DFT results

r2SCAN+rVV10 run on Y₂Ga₂AlN₅ in No. 160 finished: mean electron mass = 0.20 m_e
PET-OMAD-S (machine-learned potential) run on Nb₂BAs in No. 194 finished: volume = 14.6 Å³/atom